We ran DFT (PBEsol) on a calcium-on-indium substitution (Ca_In) in ZB indium monophosphide (q = -1) and found that its Ca–P distance to the 4 nearest P neighbors is 2.70 Å and its k_stretch(Ca–P) for the 4 nearest P atoms is 4.9 eV/Å².